First-principles data

ωB97M-V/C-PCM//B3LYP-D4 gives the wet-etch step in which aqueous F⁻ breaks the Si-O bond of the SiO2 cluster model SiF3-OSi(OH)3 (1 M etchant, 4 more waters treated explicitly, associative channel) (remark: this method missed its lab check) an activation free energy at 25 °C (largest rise from the reactants or any earlier minimum) of 46.6 kJ mol⁻¹ and a log10 k (Eyring, per bond, k in s⁻¹, 25 °C, 1 M etchant) of 4.6.
r²SCAN gives the O-O pair (O_i–O_i) in hexagonal La2O3 [P-3m1] (charge -2, at a 6-fold site of O, C1 symmetry, local vibrational mode: the 6th highest of 6, mostly of atoms other than the defect's O and O) (remark: may lie within the host's longitudinal optical band) a share of the mode's kinetic energy (on an O 2.65 Å from the defect's O, the 4th highest in share of 4 such) of 0.02.
r2SCAN+rVV10 gives the reaction Si-N + HBr → Si-Br + H-N of one molecule with one Si-N bond in amorphous phase of Si4O5N2 (attack at Si bearing 2 O and 2 N, one 1.73 Å bond chosen as representative, leaving N attached to 3 Si with its other bonds 107° and 129° from it) (remark: a learned potential made the glass; the highest of 2 saddles; the attacked bond doesn't fully break) a zero-point energy correction to the transition-state energy relative to the free gas and the empty glass of 0.02 eV.
ωB97M-V/SMD//B3LYP-D4 gives the second intermediate in the aqueous cleavage of the Si-N bond of Si(NH2)2-NH in the ring Si(NH2)2NH(SiH2NH)3 (a cluster model of silicon nitride) by H3PO4 (3 further explicit waters, etchant at 1 mol/L, associative path; at this point: adduct) a WBI(Si–N_leaving) of 0.54, an IAO partial charge of the central Si of 1.72 e, a charge of the departing N atom in the intrinsic atomic orbital basis of -0.96 e and a Si–O Wiberg index for the newly created bond of 0.55.
rev-vdW-DF2 predicts that the reaction Sc(Me-amd)3(g) + 3 AlH3(N(CH3)3)(g) → Al3Sc(s) + 3 N(CH3)3(g) + 3 CH3CHNCH3(g) + 3 HCN(g) + 6 H2(g) (Me-amd: N,N'-dimethylacetamidinate) (remark: this method missed its lab check, putting depositions too far uphill) has a reaction free energy ΔG(T = 200 °C, pi = 1 bar for each gas) of 0.15 eV.
PBE0-D3(BJ)//ωB97X-D3(BJ) gives the ligand redistribution InH2Cl(g) + SiH4(g) → InH3(g) + SiH3Cl(g) (remark: not checked against measurements) an activation enthalpy at 298 K relative to the separated reactants on the singlet surface of 67.1 kJ mol⁻¹.
LAK on r2SCAN geometries gives a Zn atom (bonded to 4 O; 3.78 Å from the defect) at an O vacancy holding one H (charge +1; as H on metal; the missing O was bonded to 3 Ga; nearest metals Ga at 1.8 Å, Ga at 1.9 Å, Ga at 2.5 Å, Zn at 3.4 Å and Zn at 3.6 Å) in amorphous Ga-Zn mixed oxide with a molar Ga-to-Zn ratio of 1:2 (remark: such values missed their lab check; a learned potential made the glass; includes a lasting rearrangement of the glass) a ⁶⁷Zn C_Q of -19.8 MHz.
rev-vdW-DF2 predicts that the SiH2I2* → SiHI2* + H* step on Si-terminated NbSi2(10-12) at a CH3 precoverage of 7.8 nm⁻² (lateral cell area: 1.53 nm²) (remark: this method missed its lab check on clean surfaces' barriers; the surface itself rearranges; an adsorbed state may be short-lived; it may split as it lands; the layer rearranges into a higher form than its reference, and a lower one may exist; may include a further rebuilding of the surface) has an activation energy from the adsorbed reactant of 1.08 eV.
rev-vdW-DF2 predicts that the reaction Zr(C2H5)Cl3* + H* → ZrCl3* + C2H6* on Al-terminated D023-ZrAl3(110) (remark: this method missed its lab check; the saddle is only one stage's, and another may be higher; DFT didn't follow the whole path) has a reaction barrier referenced to the separately adsorbed reactants of 0.81 eV.
r2SCAN+rVV10 predicts that P21/c-phase ZrO2 with 3.12% of the cation sites taken by Y and 1.56% of the anion sites taken by H (fully relaxed, single Zr31YO63H SQS) has an average clamped static dielectric constant of 19.4, a lowest eigenvalue of the clamped static dielectric tensor of 16.0, an intermediate principal static dielectric constant (strain-clamped) of 20.4 and a maximum principal static dielectric constant, strain-clamped of 21.9.
optB88-vdW//rev-vdW-DF2 predicts that *SiH3CH3 decomposition to *CH3 + *SiH3 over the Si-terminated (111) facet of NiSi2 already covered by 9.5 Cl adatoms per nm² (lateral cell area: 1.15 nm²) (remark: the same calculation in rev-vdW-DF2 missed its lab check on clean surfaces' barriers; the surface itself rearranges; the barrier may be too high, as the path starts above the reactants' lowest state; the layer rearranges into a higher form than its reference, and a lower one may exist) has an activation energy from the adsorbed reactant of 3.06 eV.
HSE predicts that In on Si's site next to S on Si's site in diamond cubic Si [Fd-3m] (charge 0, spin 1/2, about C3v symmetry, nucleus: Si with 3 Si at 2.34 to 2.35 Å and 1 S at 2.39 Å, with the most spin, mean of 3 alike) (remark: probably depends on the cell's size; the isotropic part lacks core polarization) has a ²⁹Si A-tensor principal component of least magnitude of -25.6 MHz, a ²⁹Si A-tensor principal component of second-largest magnitude of -25.6 MHz and a largest-magnitude principal value of the ²⁹Si hyperfine tensor of -62.1 MHz.
r²SCAN predicts that a Ga atom (bonded to 4 O; 3.64 Å from the defect) at an O vacancy holding two H (charge +2; as one H on metal and a hydroxyl; the missing O was bonded to 2 Ga and 1 Zn; nearest metals Ga at 1.6 Å, Zn at 2.7 Å, Ga at 2.8 Å, Ga at 2.8 Å and Ga at 3.1 Å) in amorphous 1:2:1 indium-gallium-zinc oxide (remark: such values missed their lab check; a learned potential made the glass; the sign means little, as η is near 1) has a NQCC C_Q for Ga-71 of -18.8 MHz and an EFG asymmetry parameter η of 0.92.
HSE06 on r2SCAN geometries predicts that a Ga atom (bonded to 4 O at 1.84 to 2.02 Å) in amorphous Ga-Zn oxide (Ga:Zn = 5:1) (defect-free, quenched sample 5) (remark: such values missed their lab check; a learned potential made the glass) has a NQCC C_Q for Ga-71 of -31.4 MHz.
r²SCAN gives Zr substituting for Si at the coincidence interface of Si-terminated CoSi2(111) with Ta-terminated WC-type TaN(0001) (substituting for Si 2.4 Å from the interface plane, one solute atom per 0.86 nm², matched at 7:12 surface cells, rotated by 10.9°, TaN strained by -2.2% and -2.2%) (remark: not checked against measurements; an idealized interface, with no sites tried inside the TaN) a bulk-to-segregation-site energy difference for the solute, substitutional in bulk CoSi2 as reference (negative = exothermic segregation) of -1.30 eV.
r²SCAN gives a Ge DB backed by three Ge atoms near the Ge(001)/HfO2 interface (0.6 Å into the Ge from interface 1, the upper (001) face of Ge against HfO2, total charge 0, reaction: Ge• + H2O → Ge-OH + H) (remark: one path at one site in one model; the released atom ends up bonded, not free; only H's modes are counted; not checked against measurements) a ZPE correction to Ea,fwd with ordinary hydrogen (protium) of -0.152 eV, a zero-point energy correction to the forward activation energy, with deuterium of -0.107 eV, a ZPE correction to the reverse activation energy (H) of -0.127 eV, a zero-point energy correction to the reverse barrier for deuterium of -0.090 eV, a ΔZPE of reaction for H of -0.025 eV and a ZPE correction to the reaction energy (D) of -0.018 eV.
r2SCAN ΔSCF on r2SCAN+rVV10 geometries gives a Cl atom (bonded to In of the surface) of reacted Cl2 (split into Cl (on In) and Cl (on As)) on clean (110)-oriented In0.5Ga0.5As surface (adsorbed at a surface density of 0.69 × 10¹⁴ per cm²) (remark: its lab check passed, but had no case like this; the alloy is an ordered stand-in; other products may be lower) a Cl 2p3/2 binding energy (referenced to the vacuum level of the adsorbate-free surface, calibrated to one measured line) of 202.48 eV.
r²SCAN gives As1 B1 [F-43m] (relaxed [111] tensile loading at a fixed hydrostatic pressure of −2 GPa, stress and strain measured from equilibrium at that pressure) a true tensile stress at 1% strain of 3.21 GPa, a true tensile stress at 2.5% strain of 7.69 GPa, a true tensile stress at 5% strain of 14.2 GPa, a true tensile stress at 7.5% strain of 19.5 GPa, a true tensile stress at 10% strain of 23.3 GPa and a true tensile stress at 12.5% strain of 25.6 GPa.
r2SCAN+rVV10 gives the band of the Si-O stretch of OH bonded to Si (mixed with the bend of OH bonded to Si; the lower in wavenumber of 2 such; one mode per cell) at the reacting site after the step Hf-O-H* + SiH3(NiPr2) → Hf-O-SiH3* + HNiPr2 (earlier: HfCl4 binds at O-H and loses Cl as HCl, then H2O replaces the grafted group's Cl with OH, releasing HCl (three times)) on (101)-oriented alpha-cristobalite SiO2 with 4.9 Q3 Si-OH surface sites per nm² (A_cell = 1.6 nm²) (remark: the product may have lower forms) an average interatomic distance in the bonds that stretch of 1.615 Å, a k∥ (Cartesian, interatomic, along the bond) of 27.9 eV/Å² and a proportion of the band due to the named motion of 42 %.
LAK on r2SCAN geometries predicts that an O atom (bonded to 2 In and 1 Zn; to 3 In and 1 Zn without the defect; 2.62 Å from the defect) at an O vacancy holding one H (charge -1; as H on metal; the missing O was bonded to 3 In and 1 Zn; nearest metals Zn at 1.8 Å, In at 1.9 Å, Zn at 2.0 Å, In at 2.8 Å and In at 3.7 Å) in amorphous In-Zn mixed oxide with a molar In-to-Zn ratio of 1:3 (remark: such values missed their lab check; a learned potential made the glass; it may ionize in a larger cell; metals trap two of the electrons, and in HSE06 such forms are almost never as stable as charge +1; includes a lasting rearrangement of the glass) has a ¹⁷O QCC (C_Q) of 3.52 MHz.
r2SCAN + dilute-defect thermodynamics gives Si2 W1 [I4/mmm] (off-stoichiometric, +0.2 at.% W) (remark: this method missed its lab check on diffusion in compounds; a lower path may exist; may not be converged with the cell's size) an Ea = E_f + Em for diffusion along [001] mediated by Si antisite-vacancy pairs at 300 °C, effective value of 19.37 eV and an effective activation energy of W interstitial diffusion along the c axis at 300 °C (formation + migration) of 10.14 eV.
HSE06 on r2SCAN geometries predicts that an O atom (bonded to 3 Ga; 3.50 Å from the defect) at interstitial H (charge -1; as a hydroxyl; nearest metals Ga at 2.5 Å, Ga at 2.6 Å, Ga at 3.1 Å, Ga at 3.1 Å and Ga at 3.2 Å) in amorphous Ga2O3 (remark: such values missed their lab check; a learned potential made the glass; metals trap two of the electrons; includes a lasting rearrangement of the glass) has a ¹⁷O QCC (C_Q) of 5.48 MHz.
r²SCAN gives the interstitial N-N pair in Co [Fm-3m] (supercell with 108 lattice sites) a N–N interatomic distance (most energetically favourable geometry identified) of 3.66 Å.
ωB97X-D3(BJ) predicts that gaseous Ir(CH3NC(CH3)NCH2)(CO)2 has a total dipole moment of 4.32 D.
B3LYP-D4/C-PCM predicts that the aqueous oxidation of the Si-B bond of SiH2(OH)-BH3⁻ (a cluster model of boron-doped silicon) by H2O2 with HF (3 extra explicit H2O, preassociated etchant at 1 mol/L, concerted oxidation) (remark: this method missed its lab check; another of the molecules may react from a side branch more easily; B3LYP-D4 and ωB97M-V disagree, so the saddle may be misplaced) has a ΔG at 25 °C from the lower to the upper of the two points defining the ωB97M-V barrier of 100.3 kJ mol⁻¹.
ωB97M-V//ωB97X-D3(BJ) gives the homogeneous gas-phase protolytic reaction between PtCl2(CO)2 and CH3CH2OH producing Pt(CH3CH2O)Cl(CO)2 and HCl (remark: this method missed its lab check on transition metals' reaction enthalpies) an enthalpy change of the reaction at 298 K of 74.0 kJ mol⁻¹, a Gibbs free energy of the products relative to the reactants at 100 °C and 1 bar of 83.0 kJ mol⁻¹, a Gibbs free energy of the products relative to the reactants at 200 °C and 1 bar of 85.7 kJ mol⁻¹, a Gibbs free energy of the products relative to the reactants at 300 °C and 1 bar of 88.4 kJ mol⁻¹ and a Gibbs free energy of the products relative to the reactants at 400 °C and 1 bar of 91.0 kJ mol⁻¹.
r2SCAN on r2SCAN+rVV10 geometries gives a freestanding (111)-oriented monoclinic HfO2 (P21/c) thin film with a thickness of 6 cation layers (2 substitutional Y (surface-layer Hf site) and 1 V_O per 49 Å² supercell, clean slab) (remark: not checked against measurements) a doping reaction energy (reactant: bixbyite Y2O3, by-product: monoclinic HfO2) of -0.298 eV per Y and a change in E_vac(dopant side) − E_vac(far side) due to doping of -0.31 eV.
r²SCAN gives silicon in fcc copper at the (111)/(-1-15)[1-10] asymmetric tilt boundary (Σ = 9) (solute on the Cu site 2.4 Å away from the interface plane, boundary area of 1.00 nm² per solute atom) (remark: this method missed its lab check) an impurity segregation energy with respect to the substitutional position in bulk Cu (negative = attractive) of -0.10 eV.
harmonic transition-state theory on optB88-vdW//rev-vdW-DF2 gives the reaction HI* → H* + I* on Ru(0001) precovered with 3.1 Me-amd per nm² (1.59 nm² cell, Me-amd: N,N'-dimethylacetamidinate) (remark: the same calculation in rev-vdW-DF2 missed its lab check on clean surfaces' barriers; any barrier to entering the layer is left out; the saddle is mainly another motion than the bond's breaking) a log10(reaction probability per collision from the gas) at 300 °C, site blocking by the layer ignored of -2.9.
HSE06 ΔSCF gives an added F atom (bonded to 2 Al at 1.83 to 1.98 Å with an angle of 134°; 0.1 Å into the amorphous Al2O3 from the interface) at an O vacancy with added 2 F (charge 0; 0.5 Å into the amorphous Al2O3 from the interface) in a stack of amorphous InGaZnO4 capped with amorphous Al2O3 (remark: atoms' shifts narrowly missed their lab check; one small model of the interface; includes a wider rearrangement of the stack; atoms move off their sites) a core-level F 1s binding energy (on a scale that puts the mean O 1s line of the amorphous Al2O3 at 531 eV, calibrated to one measured line of each element) of 685.86 eV.
r2SCAN+rVV10 gives a substitutional As impurity at the Ga site (As_Ga) in Al1 Ga1 Sb2 [P-4m2] (ordered alloy) a number of unpaired electrons (q = +2) of 0.0, a number of unpaired electrons (q = +1) of 1, a number of unpaired electrons (q = 0) of 0.0 and a local magnetic moment on the As atom in charge state +1, within its PAW sphere of 0.05 Bohr magnetons.
PBEsol on HSE06 geometries gives the Sc-Li pair (Sc_Mg–Li_Mg) in Mg1 O1 (charge +1, spin 1/2, about Cs symmetry, nucleus: Sc with 6 O at 2.06 to 2.13 Å, part of the defect, 3.6 Å from the atom with the most spin) (remark: HSE06, which gave the structure, may spread the hole too far) an atomic spin population (Voronoi partitioning) of -0.001 electrons.